{"compound": "the gas-phase reaction GaH2F → GaH2 + F", "method": "ωB97M(2)//PBE0-D3(BJ)", "remark": "not checked against measurements", "bond dissociation enthalpy, ΔH_298 [kJ mol⁻¹]": 554.7}
{"compound": "amorphous oxide with a metal composition of In:Ga:Zn = 3:1:1", "system": "O atom (bonded to 2 In and 2 Zn; 3.47 Å from the defect) at an O vacancy holding one H (charge +1; as H on metal; the missing O was bonded to 2 In and 1 Zn; nearest metals In at 1.9 Å, In at 2.2 Å, Zn at 3.0 Å, Ga at 3.2 Å and In at 3.7 Å)", "method": "LAK on r2SCAN geometries", "remark": "such values missed their lab check; a learned potential made the glass; includes a lasting rearrangement of the glass", "electric quadrupole coupling constant C_Q of the O-17 nucleus [MHz]": 2.32}
{"compound": "hydroxylated monoclinic HfO2(-111) with terminal and bridging OH densities of 2.3 and 2.3 nm⁻² respectively", "system": "band of the bend of OH bonded to two Hf (the 2nd highest in wavenumber of 5 such; one mode per cell) at the reacting site after the step O-H* + HfBr4 → O-HfBr3* + HBr, 1.3 nm² cell", "method": "rev-vdW-DF2", "remark": "such values missed their lab check in r2SCAN+rVV10; the product may have lower forms", "vibrational frequency in the harmonic approximation [1/cm]": 933}
{"compound": "SiCH3* dissociation to CH3* + Si* at the (111) surface of nickel", "method": "harmonic transition-state theory on rev-vdW-DF2", "remark": "this method missed its lab check on barriers", "lg(k_fwd/s⁻¹) at 200 °C": -1.4, "lg(k_fwd/s⁻¹) at 300 °C": 1.1, "lg(k_fwd/s⁻¹) at 400 °C": 2.8, "log10 of the reverse rate constant in s⁻¹ at 300 °C, per site at unit coverages": 6.8}
{"compound": "amorphous InGaZnO4 of low density (5.53 g/cm³)", "system": "In atom (bonded to 5 O; 3.66 Å from the defect) at an O vacancy holding one H (charge +1; as H on metal; the missing O was bonded to 3 Ga and 1 Zn; nearest metals Ga at 2.1 Å, Zn at 2.2 Å, Ga at 2.4 Å, Ga at 2.5 Å and Ga at 3.1 Å)", "method": "LAK on r2SCAN geometries", "remark": "such values missed their lab check, which had only other elements; a learned potential made the glass; the structure isn't a minimum in HSE06", "¹¹⁵In quadrupole coupling C_Q (eQV_zz/h) [MHz]": 324}
{"compound": "C", "space_group": "Fd-3m, cubic", "system": "C–H defect pair (C_i–H_i), charge +1, Cs symmetry, further mode above the host's phonon bands: the only one, largest on a C with 4 C as neighbours", "method": "r2SCAN", "vibrational frequency in the harmonic approximation [1/cm]": 1385}
{"compound": "adsorbate-free GaN(10-10) with one In incorporated in the top layer at the closest like site not bonded to the reaction center", "system": "reaction NH3(g) → NH2* + H* (dissociative adsorption; NH2 goes to the Ga atom and H to the N atom) at two bonded surface atoms (bare Ga and bare N), 1.32 nm² cell", "method": "r2SCAN+rVV10", "ZPE contribution to the saddle-point energy relative to the separated reactants [eV]": -0.03, "ZPE correction to the reaction energy, separated reactants → product [eV]": 0.11}
{"compound": "gaseous CHFClI", "system": "name: chlorofluoroiodomethane", "method": "ωB97X-D3(BJ)", "Hirshfeld charge on C [e]": 0.03, "Hirshfeld charge on H [e]": 0.07, "Hirshfeld charge on F [e]": -0.08, "Hirshfeld charge on Cl [e]": -0.03, "Hirshfeld charge on I [e]": 0.01}
{"compound": "substitutional Ti on the Ni site 0.7 Å below the Ni-terminated δ-Ni2Si(100) surface", "system": "axes b < a < c", "method": "rev-vdW-DF2", "remark": "this method missed its lab check on pure metals; a host atom moved far off its site", "E_seg (vs. equivalent site 3.8 Å deep, negative when this site is preferred) [eV]": -0.03}
{"compound": "calcium-doped HfO2 in the polar Pca2_1 phase, Ca on 3.12% of cation sites with compensating V_O on 1.56% of O sites", "system": "(001) film at +1% biaxial strain, one quasi-random Hf31CaO63 cell, uniform polarization reversal with the polar and spacer layers swapping roles", "method": "r2SCAN+rVV10", "remark": "not checked against measurements", "transition-state energy for polarization switching, relative to the initial polar state [meV per formula unit]": 35.0, "energy difference between the reversed and initial states at fixed dopant positions [meV per formula unit]": 14.1, "switched charge density along c divided by two (Ps) [μC/cm²]": 47.3}
{"compound": "one excess Ge atom in hydrogenated a-SiCN at 39 at.% H", "system": "mean over cells' lowest sites", "method": "r2SCAN", "remark": "not checked against measurements; the glass is a bond-switching model", "charge-state transition level (2+/0) referenced to the VBM [eV]": 0.66}
{"compound": "calcium-doped ZrO2 in the polar Pca2_1 phase, Ca on 3.12% of cation sites with compensating V_O on 1.56% of O sites", "system": "(001) film at 0% biaxial strain, one quasi-random Zr31CaO63 cell, uniform polarization reversal with oxygen crossing the cation planes, through Pbcm", "method": "HSE06 on r2SCAN+rVV10 geometries", "calculated band-gap energy (at the transition state) [eV]": 4.75}
{"compound": "low quartz (SiO2)", "system": "B–Cu defect pair (B_Si–Cu_i), charge 0, C1 symmetry, local vibrational mode: the 2nd highest of 4, in a phonon gap", "method": "r2SCAN", "mode kinetic energy fraction on O at 1.51 Å from the defect's B": 0.04, "fraction of the mode's kinetic energy on a nearby Si atom (3rd largest contribution among 3 such atoms)": 0.03, "polar angle θ of the displacement relative to c (defect B) [deg]": 30}
{"compound": "SiO2/Si(001) stack (structure 2)", "system": "O atom (bonded to 2 Si at 1.62 to 1.64 Å with an angle of 145°; 4.3 Å from the defect's centre; 0.9 Å into the amorphous SiO2 from the interface) at an O vacancy (charge 0; 0.9 Å into the Si from the interface) in a stack", "method": "r2SCAN ΔSCF on HSE06 geometries", "remark": "atoms' shifts narrowly missed their lab check; one small model of the interface", "O 1s chemical shift from the average binding energy in the bulk-like region of the amorphous SiO2 in the absence of the defect [eV]": -0.46}
{"compound": "reaction Ru(acac)2(CO)2* → Ru(acac)(CO)2* + acac* on Ru(0001)", "system": "acac: acetylacetonate", "method": "rev-vdW-DF2", "remark": "this method missed its lab check; DFT didn't follow the whole path", "activation barrier relative to the adsorbed reactant [eV]": 0.70, "apparent activation barrier, referenced to the gas-phase reactant [eV]": -2.18}
{"compound": "Si3N4", "system": "recoiling Si atom, β-Si3N4 structure, bonded to 4 N, 182-atom cell at 0 K, kicked about 3° off [-1010], 55° from pointing at a bonded neighbour, on a line that passes 0.9 Å from the N atom 3.2 Å ahead, one trajectory after a recoil of 74 eV", "method": "r2SCAN molecular dynamics", "recoil atom kinetic energy after 37.54 fs [eV]": 3.69, "recoil atom kinetic energy after 54.43 fs [eV]": 0.12, "recoil atom kinetic energy after 83.56 fs [eV]": 0.23, "recoil atom kinetic energy after 123.54 fs [eV]": 1.14, "recoil atom kinetic energy after 184.74 fs [eV]": 0.89, "recoil atom kinetic energy after 275.5 fs [eV]": 0.19}
{"compound": "otherwise H-terminated Si(001)-2×1", "system": "band of the rock of GeH3 bonded to Si (mixed with the motion of the slab's own bonds; 4 modes per cell) at the reacting site after the step Ge2H6(g) → GeH3* + GeH3* (at the two atoms of one dimer (bare Si and bare Si)), 2.4 nm² cell", "method": "rev-vdW-DF2", "remark": "not checked against measurements; the product may have lower forms", "integrated IR absorption intensity per cell, polarised along the surface normal [km/mol]": 0.9}
{"compound": "Al2Cu", "space_group": "I4/mcm, tetragonal", "system": "Br trapped at a vacancy of Cu, Br next to 6 Al and 2 Cu, one Al atom moved from its own site to a site of Cu, including the vacancy's formation, Br taken from Br2 gas, removed Cu referred to the pure element", "method": "r2SCAN", "remark": "not checked against measurements", "energy of solution ΔE_sol (ZPE not included) [eV]": 2.53, "zero-point-corrected energy of solution ΔE_sol [eV]": 2.54}
{"compound": "adsorbed H2 on Ni–Si-terminated NiSi(010) (lattice constants ordered b < a < c)", "method": "r2SCAN+rVV10//rev-vdW-DF2", "remark": "the same calculation in rev-vdW-DF2 missed its lab check on binding energies", "harmonic ΔG_ads at 200 °C, 10 Pa [eV]": 0.79, "harmonic ΔG_ads at 300 °C, 10 Pa [eV]": 0.98, "harmonic ΔG_ads at 400 °C, 10 Pa [eV]": 1.18}
{"compound": "interstitially incorporated O2 molecule in amorphous indium-gallium oxide (In:Ga molar ratio of 1:1)", "system": "at a site beside a void where it rests at charge 0 as a triplet O2 molecule, with O bonded to no metal, and O bonded to no metal", "method": "HSE06 (relaxed in HSE06)", "remark": "a learned potential made the glass; not checked against measurements, and a related check on crystals missed; one site in one model", "charge-state transition level (0/2-) under the CBM [eV]": 0.48, "charge-state transition level (0/-) under the CBM [eV]": 0.53, "charge-state transition level (-/2-) under the CBM [eV]": 0.43}
{"compound": "GaP", "space_group": "F-43m", "system": "slip by 1/6[11-2] on (111), in the glide set", "method": "LDA on r2SCAN geometries", "remark": "not checked against measurements", "unstable stacking-fault energy, relaxed only along the normal [mJ/m²]": 1479, "γ-surface energy at the full slip vector, atoms relaxed only perpendicular to the slip plane [mJ/m²]": 40.5}
{"compound": "wurtzite GaN", "system": "As–vacancy defect pair (As_N–Vac_Ga), net spin 1 μB at charge -2 and 0 μB at charge -3", "method": "r2SCAN", "remark": "one charge would lose its carrier to a band; such barriers missed their lab check, and real ones can be far lower", "classical electron trapping barrier from configuration-coordinate potential energy curves, defect charge -2 before capture [eV]": 0.21, "nonradiative electron capture barrier in the Marcus approximation, charge state -2 before capture [eV]": 0.21}
{"compound": "GaN (wurtzite), Sc content 58.3% of cation sites", "system": "stress-free, one quasi-random Sc28Ga20N48 cell, uniform polarization reversal through the layered hexagonal structure", "method": "r2SCAN+rVV10", "remark": "this method missed its lab check; real films switch at far lower fields", "Ec,int from the path's maximum slope, forward direction [MV/cm]": 4.7, "intrinsic coercive field for backward switching, from the steepest slope of the energy path [MV/cm]": 4.3}
{"compound": "gas-phase dissociation ScCp⁺ → Sc + Cp⁺", "method": "ωB97M-V//ωB97X-D3(BJ)", "remark": "not checked against measurements", "dissociation energy (T = 0 K) [eV]": 6.41}
{"compound": "bulk solid ZrF4", "space_group": "C2/c", "system": "etch reaction ZrF4(s) + Hhfac(g) → ZrF3(hfac)(g) + HF(g)", "method": "r2SCAN+rVV10", "overall energy of reaction per atom etched [eV]": 2.51}
{"compound": "O⁻ production by DEA to gas-phase ScOF with ScF as the neutral fragment", "method": "r2SCAN-D4//ωB97X-D3(BJ)", "remark": "not checked against measurements", "reaction threshold energy from thermochemistry at 0 K [eV]": 5.45}
{"compound": "AlN(10-10) fully covered with Al–NH2 and N–H groups (one adsorbate per top-layer Al or N)", "system": "band of the symmetric N-H stretch of weakly hydrogen-bonded NH2 bonded to Al (4 modes per cell) at the reacting site after the step N-H* + MoO2Cl2 → N-MoO2Cl* + HCl, 0.9 nm² cell", "method": "PBEsol", "remark": "the product may have lower forms", "intensity-weighted harmonic frequency ΣI_iω_i/ΣI_i [1/cm]": 3308}
{"compound": "amorphous Ga2O3 (a-Ga2O3)", "system": "Ga atom (neighbours O at 1.87, 1.88, 2.09 and 2.10 Å; H at 1.62 Å; nearest metal Ga at 3.03 Å; 1.62 Å from the defect) at an O vacancy holding two H (charge 0; as two H on metals; the missing O was bonded to 3 Ga; nearest metals Ga at 1.8 Å, Ga at 1.8 Å, Ga at 2.5 Å, Ga at 3.1 Å and Ga at 3.5 Å)", "method": "r2SCAN", "remark": "such values missed their lab check; a learned potential made the glass; the sign means little, as η is near 1", "C_Q (e²qQ/h) of ⁷¹Ga [MHz]": 15.8, "EFG asymmetry parameter η": 0.96}
{"compound": "ZrO2", "space_group": "Pca2_1, orthorhombic", "system": "Cl incorporated on the O sublattice (Cl_O), on the 4a site with 3 Zr + 1 O neighbours at a mean 2.23 Å", "method": "DD-RSH-CAM", "remark": "the carriers may be the host's own; a further charge may be stable; this method missed its lab check", "highest stable charge state [e]": 1, "lower end of the stable charge-state range [e]": -1}
{"compound": "4H-SiC", "system": "In incorporated on the C sublattice (In_C), on the 2b site with 4 Si neighbours at a mean 1.88 Å", "method": "HSE06", "remark": "not checked against measurements", "zero-phonon line (ZPL) for hole capture at q = -1 [eV]": 2.05, "relaxation energy E_rel (hole capture, initial charge -1) [eV]": 0.34, "mean phonon energy ħω for hole capture at q = -1 [meV]": 82, "Huang–Rhys factor (lower bound) for hole capture in the -1 charge state": 4.1, "classical hole capture barrier from the configuration coordinate diagram (initial charge -1) [eV]": 2.17, "emission peak energy for radiative hole capture in charge state -1 [eV]": 1.71}
{"compound": "LaRh3B2", "space_group": "P6/mmm", "system": "r2SCAN structure", "method": "r2SCAN + Boltzmann transport with a constant mean free path", "remark": "not checked against measurements", "Δρ⊥/ρ0 (orbital, averaged over three axes, Bλ = 100 T·nm) [%]": 0.84, "Δρ⊥/ρ0 (orbital, averaged over three axes, Bλ = 1000 T·nm) [%]": 36, "orbital magnetoresistance with field parallel to current (average of three axes, B times mean free path = 100 T nm) [%]": 0.38, "orbital magnetoresistance with field parallel to current (average of three axes, B times mean free path = 1000 T nm) [%]": 11}
{"compound": "an isolated pair of neutral Si and Sn atoms", "system": "lowest electronic state found, spin-unrestricted", "method": "scalar-relativistic r2SCAN", "net number of unpaired electrons at 0.25 Å": 0.00, "net number of unpaired electrons at 0.3 Å": 2, "net number of unpaired electrons at 0.35 Å": 2, "net number of unpaired electrons at 0.4 Å": 2, "net number of unpaired electrons at 0.5 Å": 2, "net number of unpaired electrons at 0.6 Å": 2}